Simulation summary

Compound, System, Method, Magnetization inside the outgoing fragment's atomic spheres at 13.3 fs [μB], Magnetization inside the outgoing fragment's atomic spheres at 25.3 fs [μB], Magnetization inside the outgoing fragment's atomic spheres at 38.8 fs [μB], Magnetization inside the outgoing fragment's atomic spheres at 55.3 fs [μB], Magnetization inside the outgoing fragment's atomic spheres at 73.3 fs [μB], Magnetization inside the outgoing fragment's atomic spheres at 94.3 fs [μB]
hydroxylated monoclinic HfO2(-111) (2.3 terminal and 2.3 bridging OH per nm²) with OH replaced by Br at 3.1 per nm², "recoil ejection of HfBr from the surface, collective outward surface-normal recoil of 23.82 eV on HfBr with its co-shared ligands, 5 Hf-O, 1 Hf-Br and 1 Br-Hf substrate bonds, Hf 2.05 Å below the highest atom, 1.31 nm² cell, 0 K, one trajectory, ejecta = kicked atoms and ligands that came along, less those that separated", r²SCAN molecular dynamics, 0.00, 0.00, 0.00, 0.00, 0.00, 0.00